First-principles data

YTe (P$\bar{6}$m2) by r2SCAN+rVV10 => worst-axis ρ$_{0λ}$ 44.9 ×10⁻¹⁶ Ω m², current spin polarization 3 %
La4AsS3 (I4/mmm) by r2SCAN+rVV10 => worst-axis ρ$_{0λ}$ 16.6 ×10⁻¹⁶ Ω m²
Mo$_2$TiS$_4$ (C2/m) by DFT-r2SCAN => worst-axis ρ$_{0λ}$ 226 ×10⁻¹⁶ Ω m²
MnCuSe$_2$ (P$\bar{4}$m2) by DFT-r2SCAN => worst-axis ρ$_{0λ}$ 25.0 ×10⁻¹⁶ Ω m², current spin polarization 100 %
ScRh2Pt (P4/mmm) by DFT-r2SCAN => worst-axis ρ$_{0λ}$ 7.50 ×10⁻¹⁶ Ω m²
Sc6Ge2SeS3 (C2/m) by DFT-r2SCAN => worst-axis ρ$_{0λ}$ 25.6 ×10⁻¹⁶ Ω m²
SnCuAgTe$_3$ (P2$_1$/m) by r2SCAN+rVV10 => worst-axis ρ$_{0λ}$ 29.3 ×10⁻¹⁶ Ω m²
Zn$_4$Au$_3$Mg$_2$ (C2/m) by DFT-r2SCAN => worst-axis ρ$_{0λ}$ 14.8 ×10⁻¹⁶ Ω m²
Ag$_3$PtY$_4$ (P4/mmm) by DFT-r2SCAN => worst-axis ρ$_{0λ}$ 14.2 ×10⁻¹⁶ Ω m²
Cu$_2$Ni$_4$La$_3$ (C2/m) by DFT-r2SCAN => worst-axis ρ$_{0λ}$ 24.5 ×10⁻¹⁶ Ω m²
Al$_4$PtCaGe$_2$ (R$\bar{3}$m) by DFT-r2SCAN => worst-axis ρ$_{0λ}$ 35.8 ×10⁻¹⁶ Ω m²
Al$_2$Pt$_3$PdLa$_2$ (P3m1) by DFT-r2SCAN => worst-axis ρ$_{0λ}$ 20.6 ×10⁻¹⁶ Ω m²
Ba2CuHfS5 (Cmc21) by r2SCAN+rVV10 => worst-axis ρ$_{0λ}$ 822 ×10⁻¹⁶ Ω m²
Al$_2$Fe$_4$La$_3$ (C2/m) by DFT-r2SCAN => worst-axis ρ$_{0λ}$ 55.6 ×10⁻¹⁶ Ω m²
Sn$_3$AuY$_3$ (C2/m) by DFT-r2SCAN => worst-axis ρ$_{0λ}$ 60.5 ×10⁻¹⁶ Ω m²
W$_3$V$_4$Ta (Pmmm) by DFT-r2SCAN => worst-axis ρ$_{0λ}$ 8.23 ×10⁻¹⁶ Ω m²
Nb$_2$La$_3$N$_6$ (I4/mmm) by DFT-r2SCAN => worst-axis ρ$_{0λ}$ 570 ×10⁻¹⁶ Ω m²
SrNi2As2 (I4/mmm) by DFT-r2SCAN => worst-axis ρ$_{0λ}$ 22.1 ×10⁻¹⁶ Ω m²
Ga$_4$Yb$_3$Ge$_6$ (C2/m) by DFT-r2SCAN => worst-axis ρ$_{0λ}$ 188 ×10⁻¹⁶ Ω m²
ScPt6Ga (P4/mmm) by DFT-r2SCAN => worst-axis ρ$_{0λ}$ 11.6 ×10⁻¹⁶ Ω m²
NiBaSbH$_2$ (P6$_3$/mmc) by DFT-r2SCAN => worst-axis ρ$_{0λ}$ 19.0 ×10⁻¹⁶ Ω m²
ordered Hf$_{0.5}$Zr$_{0.5}$Ge$_2$ (Amm2) by DFT-r2SCAN => worst-axis ρ$_{0λ}$ 50.2 ×10⁻¹⁶ Ω m²
orthorhombic SnPdYb by DFT-r2SCAN => worst-axis ρ$_{0λ}$ 23.5 ×10⁻¹⁶ Ω m²
BaCaAu2In2 (P-3m1) by DFT-r2SCAN => worst-axis ρ$_{0λ}$ 37.5 ×10⁻¹⁶ Ω m²
La$_3$SbPO (P2$_1$/m) by r2SCAN+rVV10 => worst-axis ρ$_{0λ}$ 56.1 ×10⁻¹⁶ Ω m²
AuLaSrSi$_3$ (Fmmm) by DFT-r2SCAN => worst-axis ρ$_{0λ}$ 32.2 ×10⁻¹⁶ Ω m²
ordered La$_3$Ga$_{0.5}$Al$_{0.5}$ (I4/mmm) by DFT-r2SCAN => worst-axis ρ$_{0λ}$ 60.4 ×10⁻¹⁶ Ω m²
Mg$_2$Eu (P6$_3$/mmc) by DFT-r2SCAN => worst-axis ρ$_{0λ}$ 38.4 ×10⁻¹⁶ Ω m²
GaPd$_5$Mg$_2$Si$_2$ (P4/mbm) by DFT-r2SCAN => worst-axis ρ$_{0λ}$ 24.7 ×10⁻¹⁶ Ω m²
Ga$_3$Ti$_{10}$Sb$_3$ (P$\bar{6}$2m) by DFT-r2SCAN => worst-axis ρ$_{0λ}$ 32.7 ×10⁻¹⁶ Ω m²
Ti$_3$ZnN$_2$ (P6$_3$/mmc) by DFT-r2SCAN => worst-axis ρ$_{0λ}$ 23.4 ×10⁻¹⁶ Ω m²
Sn$_2$GaMg$_9$ (P4/mmm) by DFT-r2SCAN => worst-axis ρ$_{0λ}$ 14.3 ×10⁻¹⁶ Ω m²